First-principles data

| Formula | Symmetry | Case | Method | Electron affinity [eV] |
|---|---|---|---|---|
| Cd2SeTe | P4/nmm | (100) surface, 4.2 Å film | r2SCAN meta-GGA | 3.99 |
| Cd₄HgS₄Te(1 0 0) surface | Imm2 | d_slab = 8.5 Å | r2SCAN meta-GGA | 4.32 |
| HfSeTe(1 1 0) surface | F4̄3m | d_slab = 11.0 Å | r2SCAN meta-GGA | 5.08 |
| ZrP2O6F2 | P-3m1 | sheet, 2 layers | rev-vdW-DF2 | 3.95 |